Simulation summary

formula & symmetry & system & functional & result \\
\hline
CdCu$_2$Ge$_4$S$_{10}$ & I$\bar{4}$2d, tetragonal & - & r2SCAN & density ρ 3.86 g/cm3; decomposition energy ΔE$_d$ (compound minus competing phases) 31 meV atom⁻¹; cohesive energy 3.58 eV atom⁻¹ \\
Al2SiS & I-42d & - & r2SCAN & density ρ 2.20 g/cm3; decomposition energy ΔE$_d$ (compound minus competing phases) 78 meV atom⁻¹; cohesive energy 4.14 eV atom⁻¹ \\
chalcostibite CuSbS2 & Pnma & (001) surface & r²SCAN+rVV10 & γ$_{surf}$ 0.4 J m-2 \\
MgCs$_2$Te$_2$ & Ibam, orthorhombic & - & r2SCAN & density ρ 3.97 g/cm3; decomposition energy ΔE$_d$ (compound minus competing phases) -35 meV atom⁻¹; cohesive energy 2.82 eV atom⁻¹ \\
SnHgCu$_2$Se$_3$S & Cm, monoclinic & - & r²SCANh & ΔH$_f$ -0.4 eV atom⁻¹ \\
HfAl$_4$S$_8$ & P2/m, monoclinic & - & r²SCAN+D4 & average volume per atom 22 Å³ per atom \\
ZnV$_2$N(010) & Cmcm, orthorhombic & - & PBEsol & γ$_{surf}$ 1.9 J m-2 \\
Zr$_5$Hf$_3$N$_2$ & Ibam, orthorhombic & - & HSE06 & theoretical band gap 0.0 eV \\
PbAl$_2$Pd$_2$Ru & P4/mmm, tetragonal & - & r2SCAN & ΔH$_f$ -0.6 eV atom⁻¹ \\
PrC12Br2 & C2/m & - & r²SCAN+rVV10 & density ρ 3.47 g/cm3; decomposition energy ΔE$_d$ (compound minus competing phases) 50 meV atom⁻¹; N(E$_F$) 0.15 per eV per atom \\
PdK$_8$I$_6$(511) & Fm$\bar{3}$m, cubic & - & r²SCAN+rVV10 & γ$_{surf}$ 0.2 J m-2 \\
Sr8LaTa6O24 & P1 & - & HSE06 & ΔH$_f$ -3.1 eV atom⁻¹ \\